With DFT-r2SCAN, we obtain for B3 Bi1 O3 S3 in R3, rhombohedral (temperature: 300, carriers: electrons, doping: 19) a POP share of the total electron scattering rate at 300 K (pure crystal) of 64 %, an inverse electron lifetime due to polar phonons in the impurity-free crystal at 300 K of 118.6 per ps, a deformation potential Ξ of the conduction band of 1.9 eV and an ε$_{∞}$ used in AMSET of 5.3.
Calculations on KTl2MoF6 in Fm-3m with DFT-r2SCAN yield an E$_{form}$ of -2.44 eV atom⁻¹.